Calculated properties

Formula  Space group  Case  Method  Remark  Result
CsLi2Sb  Pmmn, orthorhombic  -  DFT-HSE06  -  lattice parameter a 4.799 Å; lattice parameter b 7.537 Å; c-axis length 7.033 Å
La2Pd4Sn3Ge  C222, orthorhombic  Zn substituting for Sn (4-fold site), 1 out of 9  DFT-r2SCAN  -  N(E) within ~0.4 eV of E_F 0.542 states/eV per atom
Sr2MgPd4Sb3  P-4m2  -  PET-MAD-S 1.6 (machine-learned potential)  -  enthalpy of formation -0.87 eV per atom
Zr3FeAl3Si2  P31m  neutral Fe-on-Zr antisite, 27-atom cell, from the pure elements  DFT-PBEsol  -  formation enthalpy 2.54 eV
In4TeSe2S  Pm, monoclinic  Ge substituting for In (site 4 of 8), 1 out of 16  r2SCAN+D3(BJ)  doubtful: the moment doesn't fit the electron count, so bands are partly filled on this k-mesh  total magnetization of the cell 0.556 μB; maximum local spin moment 0.088 μB
Co4Cu  R-3m  (10-11) surface, 8.5 Å film  DFT-PBEsol  -  total magnetic moment per atom 1.36 μ_B/atom
TiAuAl  I4mm, tetragonal  (110) slab, thickness t = 8.3 Å  r2SCAN+rVV10  doubtful: it includes the strain energy of another functional's geometry  E_surf 1.76 J/m^2
Bi4Sb2S2Te7  -  Cd substituting for Bi (site 2 of 4) in a sheet, 25% Cd  r2SCAN+D3(BJ)-ATM  doubtful  E_vac − E_F 5.58 eV
WRu2Zn  Fm-3m  -  vdW-DF3-opt1  -  N(E) within ~0.4 eV of E_F 0.235 states/eV per atom
Ba5Sr2  R-3m  (11-20) surface, 6.8 Å film  DFT-PBEsol  -  calculated E_g 0.00 eV
In2GaP2Sb  Imm2, orthorhombic  Ge substituting for Ga, 1 out of 5  r2SCAN+rVV10  -  substitutional energy 1.58 eV
Sc4Pd2Ag  R-3m, rhombohedral  (0001) slab, thickness t = 22.2 Å  DFT-PBEsol  -  N(E) within ~0.2 eV of E_F 0.969 states/eV per atom